Calculated properties

| Crystal | Symmetry | Case | Theory | Remark | Minimum V–V nearest-neighbor distance [Å] | Closest V···Si contact [Å] | Minimum Si–Si nearest-neighbor distance [Å] |
|---|---|---|---|---|---|---|---|
| VSi2 | P6222 | randomly placed Si vacancies, 12.2 per 100 lattice sites, or 18% of the Si sites, begun with parallel moments | PBEsol | the lattice partly rebuilt itself on relaxing; a cell changed shape, which a film might not allow | 2.36 | 2.28 | 2.29 |